SrAgSi₃ (I4mm, #107), -1.2% biaxial strain in the (110) plane by r2SCAN → calculated electronic band gap 0.00 eV
Na4RaP2 (R-3m) by HSE06 → a 4.910 angstrom, cell parameter along the c axis 26.31 angstrom, ρ 3.446 g cm⁻³, average nearest-neighbor distance 2.974 angstrom, minimum first-shell distance around Ra 3.577 angstrom, longest Ra bond length in the first coordination shell 3.695 angstrom